First-principles data

formula, space group, system, functional, calculated lowest direct band-gap energy E_dir [eV]
Sr6AsP2At3, C2/m, +1% uniaxial strain along [100], PBEsol, 1.506